Calculated properties

Compound; Space group; Theory; Remark; net spin moment [μ_B/atom]
Cs₃CuF₆; Fm3̄m, no. 225; PBE; -; 0.0
GaH2Br5; P1; r²SCAN+rVV10; -; 0.0
Li₃CoO₄; P2/c, no. 13; r²SCAN+U+rVV10; -; 0.0
C₄H₄I₂; P1̄, no. 2; r²SCAN+D4; -; 0.0
KBr2; I4/mmm; r²SCAN+rVV10; -; 0.0
LaAs2; P-1; r²SCAN; -; 0.0
HfNi₂IrB₂; P6₂22, no. 180; r²SCAN; -; 0.0
Rb₂LiTiF₆; Fm3̄m, no. 225; r²SCAN+U; the magnetic order is undecided; 0.1
RbHg₂; P6/mmm, no. 191; r²SCAN; -; 0.0
Cs12S5F2; Cmmm; PBE; -; 0.0
MgNi₃B₂; P6/mmm, no. 191; r²SCAN; -; 0.0
KNaNb2O6; Pm; r²SCAN; -; 0.0